Computed values

Formula; Case; Method; Remark; Base-10 logarithm of the forward reaction rate (s⁻¹ per vacant site) for the gaseous reactant at 1 Torr and 100 °C; Base-10 logarithm of the forward reaction rate (s⁻¹ per vacant site) for the gaseous reactant at 1 Torr and 200 °C; Base-10 logarithm of the forward reaction rate (s⁻¹ per vacant site) for the gaseous reactant at 1 Torr and 300 °C; Base-10 logarithm of the forward reaction rate (s⁻¹ per vacant site) for the gaseous reactant at 1 Torr and 400 °C; log10(kf/s⁻¹) at 100 °C starting from the adsorbed pre-reaction complex; log10(kf/s⁻¹) at 200 °C starting from the adsorbed pre-reaction complex
α-quartz SiO2(10-10) with 7.6 vicinal silanols per nm²; "reaction O-H* + Si2Cl6 → O-Si(SiCl3)Cl2* + HCl (first ligand exchange; SiCl3 = trichlorosilyl), computational cell spanning 1.31 nm^2"; transition-state theory on HSE06-D3(BJ)//r²SCAN+rVV10 with a ωB97M-V cluster correction; r2SCAN+rVV10 missed its lab check on barriers; -1.5; -1.3; -1.2; -1.1; 3.0; 4.8